Calculations on S on Si's site with added H near the interface of SiO2 on Si0.75Ge0.25(001) strained to Si (3.9 Å into the Si0.75Ge0.25 from interface 1) with HISS (remark: one site in one model; shallow levels aren't counted) yield an energetically favoured charge state with E_F at the top of the Si0.75Ge0.25 valence band of 1 e and an equilibrium charge state with E_F at the conduction band edge of Si0.75Ge0.25 of 0.00 e.

Calculations on Cu on Si's site near the interface of pseudomorphic Si0.75Ge0.25 on Si(001) (2.0 Å into the Si from interface 1, at a site bonded to 4 Si) with HISS (remark: one site in one model; shallow levels aren't counted) yield an energetically favoured charge state with E_F at the top of the Si0.75Ge0.25 valence band of 0.00 e and an equilibrium charge state with E_F at the conduction band edge of Si0.75Ge0.25 of -2 e.